{"compound": "4H-SiC", "system": "Fe_Si defect, polytype: 4H, site: Si (hexagonal), charge: +1, unpaired electrons: 1", "method": "r2SCAN meta-GGA", "on-site force constant of Fe (softest direction) [eV/Å²]": 19.5, "on-site force constant of Fe (intermediate direction) [eV/Å²]": 19.6, "on-site force constant of Fe (stiffest direction) [eV/Å²]": 24.3}
{"compound": "wurtzite ZnO", "space_group": "P63mc", "system": "Fe on Zn's site, charge +1, 5 unpaired electrons", "method": "r2SCAN meta-GGA", "on-site force constant of Fe (softest direction) [eV/Å²]": 19.3, "on-site force constant of Fe (intermediate direction) [eV/Å²]": 20.0, "on-site force constant of Fe (stiffest direction) [eV/Å²]": 20.0}
{"compound": "Al1 As1", "system": "Fe_i defect, uncharged, 2 unpaired e⁻", "method": "r2SCAN meta-GGA", "on-site force constant of Fe (in any direction) [eV/Å²]": 4.1}
{"compound": "cubic diamond (C)", "system": "Fe_i defect, q = +1, 1 unpaired spin", "method": "r2SCAN meta-GGA", "on-site force constant of Fe (softest direction) [eV/Å²]": 43.5, "on-site force constant of Fe (intermediate direction) [eV/Å²]": 49.2, "on-site force constant of Fe (stiffest direction) [eV/Å²]": 71.2}
{"compound": "zinc-blende GeSi", "space_group": "F-43m", "system": "Fe on Ge's site, ordered model, charge -1, 1 unpaired electron", "method": "DFT (PBEsol)", "remark": "rough, as its electronic state depends on the k-points", "on-site force constant of Fe (softest direction) [eV/Å²]": 14.9, "on-site force constant of Fe (intermediate direction) [eV/Å²]": 14.9, "on-site force constant of Fe (stiffest direction) [eV/Å²]": 17.9}
{"compound": "monoclinic HfO2", "system": "Fe_i defect, +3 charge state with 3 unpaired e⁻", "method": "DFT (PBEsol)", "on-site force constant of Fe (softest direction) [eV/Å²]": 8.5, "on-site force constant of Fe (intermediate direction) [eV/Å²]": 34.5, "on-site force constant of Fe (stiffest direction) [eV/Å²]": 38.3}